First-principles data

When chromium on the manganese site (CrMn) in Mn1 Sc2 Se4 (I41/amd, tetragonal) (1/4 substitution) is calculated with SevenNet-0 (machine-learned potential), the substitution energy is 0.67 eV.